r2SCAN+rVV10 gives Ba-doped Pbcn HfO₂ (3.12 cat.% Ba) with compensating O vacancies on 1.56% of O sites (clamped to the polar phase's (001) plane at -1% biaxial strain, in its own lowest orientation, one quasi-random Hf31BaO63 cell) a mean Bader net atomic charge on barium of 1.55 e, a mean Bader net atomic charge on hafnium of 2.73 e and a mean Bader net atomic charge on oxygen of -1.37 e.